Simulation summary

Task: estimate the HISS result for the interstitial O2 molecule in InGaZnO4 (amorphous, 3 K/ps cooling) (at the edge of a void, where it stays an S = 1 O2 molecule at net charge 0, neither O attached to a metal atom) (remark: a learned potential made the glass; not checked against measurements, and a related check on crystals missed; one site in one model).
Answer: (0/-2) defect level below the bottom of the conduction band 0.87 eV, (0/-1) defect level below the bottom of the conduction band 1.02 eV and (-1/-2) defect level below the bottom of the conduction band 0.72 eV